Calculated properties

According to r2SCAN meta-GGA, monoclinic V₃RuOs₂Be₂ in C2 has a ρ of 11.09 g cm⁻³, a cohesive energy of the solid of 5.86 eV atom⁻¹ and a density of states at the Fermi level of 0.43 per eV per atom.

At the r2SCAN meta-GGA level, orthorhombic Mg₂PdO₄ in Imma shows a net spin moment of 0.0 μB/atom.

At the r2SCAN+D4 level, orthorhombic thionyl fluoride (SOF₂) in P2₁2₁2₁ shows a ρ of 2.32 g cm⁻³ and an energy relative to competing phases of -32 meV/atom.

According to r2SCAN meta-GGA, tetragonal CaRu₂Si₂ in I4/mmm has a ρ of 5.88 g cm⁻³, an energy relative to competing phases of -91 meV/atom and a density of states at the Fermi level of 0.28 per eV per atom.